DFT results

The (001) surface of TaGe (P213) (10.2 Å film) was studied in DFT-PBEsol, where its work function equals 4.22 eV.
The Hf<sub>Am</sub> defect in hexagonal AmRbCO<sub>5</sub> (No. 194) (substituted fraction x = 1/6) was studied in DFT-PBEsol, where its substitutional energy equals 1.01 eV.
Mn substituting for Fe in FeAl6 (Cmcm) (1 in 4) was studied in optB86b-vdW, where its electronic density of states near the Fermi level (within about 0.4 eV) equals 0.321 states/eV per atom.
The V<sub>N</sub><sup>×</sup> defect (site 6 of 6) in orthorhombic zirconium titanium niobium nitride Zr<sub>2</sub>Ti<sub>3</sub>NbN<sub>6</sub> (No. 25) (48 atoms/cell) was studied in r2SCAN+D3(BJ)-ATM, where its electronic density of states near the Fermi level (within about 0.4 eV) equals 0.412 states/eV per atom.